CoCu₁₂(110) surface in Im3̄ by RPBE (remark: on (110), next to Cu) → DFT-RPBE CO₂ dissociation barrier starting from the gas-phase molecule 1.35 eV, transition-state energy ETS for dissociative adsorption of CO₂ with the RPBE functional 1.35 eV, RPBE energy of CO₂ fragments coadsorbed on neighboring sites 1.01 eV
Cu₃₁Zn₆Ga₁₄(112̄0) surface in R3m by RPBE (remark: on the Cu9Zn2Ga4 side of (11−20), C next to Cu, O to Cu and Ga) → DFT-RPBE CO₂ dissociation barrier starting from the gas-phase molecule 1.11 eV, transition-state energy ETS for dissociative adsorption of CO₂ with the RPBE functional 1.11 eV